a-La₀.₇Zr₀.₃ON₀.₄₃ on 4H-SiC by r2SCAN with hybrid band edges (remark: a learned potential made the glass) -> hole barrier 0.428 eV
Pm-3m LaCd(100) on P63/mmc GaSe(0001), fit 2 by r2SCAN+rVV10 with HSE06 band edges (remark: this method failed a lab check: a barrier's change between two metals on one substrate) -> electron barrier 1.40 eV, hole barrier 0.393 eV
Os3Ti on amorphous ZrO2 by r2SCAN with HSE06 band edges (remark: a learned potential made the glass; doubtful) -> hole barrier 3.66 eV
SrCl₂ (110)/BaSnO₃ (110), lattice match 2 by r2SCAN+rVV10 -> work of separation 0.784 J/m², shortest distance across 2.35 Å, interface dipole -0.851 eV
Cmcm TaB(111) on Ia-3 Gd2O3(110) by r2SCAN+rVV10 -> shortest distance across 2.06 Å, interface dipole 2.49 eV
PbO/ZrS₂ vdW heterojunction by r2SCAN+rVV10 with HSE06 band edges (remark: unreliable, as it has next to no gap; this method failed a lab check: barrier for holes) -> hole barrier from the lower sheet into the upper -1.15 eV
MoC (101̄0)/Os (101̄0) by r2SCAN+rVV10 -> work of separation 5.68 J/m², shortest distance across 1.92 Å, contact potential 0.390 eV
P-3m1 SrMg2As2(10-11) on P63mc BeO(10-10) by r2SCAN+rVV10 with HSE06 band edges -> valence offset (film less substrate) 4.77 eV, conduction offset (film less substrate) -2.97 eV
GaSb₀.₆₂₅As₀.₃₇₅/In₀.₂₅Al₀.₂₅Ga₀.₅As₀.₄₃₇₅Sb₀.₅₆₂₅ on InP(001) by HSE06+SOC -> electron barrier from the first layer into the second 0.154 eV, hole barrier from the first layer into the second 0.0855 eV, computed first layer's gap 0.648 eV, computed second layer's gap 0.887 eV
TmN (100)/AlGaN₂ (100) [wurtzite (11-20)] by r2SCAN+rVV10 -> work of separation 1.20 J/m², shortest distance across 2.00 Å, interface dipole -1.07 eV
Re (101̄0)/InGaSb₂ (100) [zincblende (110)] by r2SCAN+rVV10 -> shortest distance across 2.56 Å, interface dipole 0.448 eV
TaRuSb (100)/Mg₃Sb₂ (101̄1) by r2SCAN+rVV10 -> work of separation 1.62 J/m², shortest distance across 2.64 Å, interface dipole 0.669 eV